Computed values

Ta2Nb2CN in P3m1, trigonal, biaxially strained by -1% in the (11-20) plane | HSE12s+SOC | N(E) within ~0.2 eV of EF: 0.311 states/eV per atom | ΔE vs. the undeformed cell: 4.951 meV per atom | ⟨σ∥⟩ (tension positive): -5.956 GPa
TiTa2Si6 in C222 | DFT-PBEsol | N(E) within ~0.2 eV of EF: 0.240 states/eV per atom | modulus of rigidity (Hill average): 145.9 GPa | polycrystalline Young's modulus (Hill): 346.1 GPa | ν (Hill average): 0.186 | polycrystalline P-wave velocity: 7.076 km/s | vt (polycrystal): 4.397 km/s
NbSiP in P4/nmm, tetragonal | AM05 | N(E) within ~0.2 eV of EF: 0.219 states/eV per atom
Li2Al in Cmmm, orthorhombic | DFT-PBEsol | N(E) within ~0.2 eV of EF: 0.280 states/eV per atom
Fe7Pd in R-3m, rhombohedral | HISS | N(E) within ~0.2 eV of EF: 0.250 states/eV per atom | spin polarisation near the Fermi level: -12.86 % | largest on-site spin moment: 3.421 μ_B
VW in Cmmm | HISS | N(E) within ~0.2 eV of EF: 0.612 states/eV per atom | Fermi velocity averaged over the Fermi surface: 6.545 10⁵ m/s
CoNiB2 in Pmn21 | DFT (LDA) | N(E) within ~0.2 eV of EF: 0.455 states/eV per atom
Zr3SSeTe4 in P3m1, trigonal, (0001) biaxial strain, ε∥ = +2%, ε⊥ = 0 | rVV10 | N(E) within ~0.2 eV of EF: 0.198 states/eV per atom | ΔE vs. the undeformed cell: 6.585 meV per atom | ⟨σ∥⟩ (tension positive): 1.732 GPa
PdNiSn4 in P4/mmm, tetragonal | DFT (LDA) | N(E) within ~0.2 eV of EF: 0.425 states/eV per atom
epsilon-Au3In, at 3 GPa | rMS-RPBEl | N(E) within ~0.2 eV of EF: 0.294 states/eV per atom
TiTaCo2Si2 in Amm2, orthorhombic | DFT-PBEsol | N(E) within ~0.2 eV of EF: 0.772 states/eV per atom | modulus of rigidity (Hill average): 37.37 GPa | polycrystalline Young's modulus (Hill): 105.5 GPa | ν (Hill average): 0.412 | polycrystalline P-wave velocity: 5.353 km/s | vt (polycrystal): 2.072 km/s
TiZrB2 in Amm2, on the lattice of TiTaB2 | rev-vdW-DF2 | N(E) within ~0.2 eV of EF: 0.676 states/eV per atom | Fermi velocity averaged over the Fermi surface: 3.308 10⁵ m/s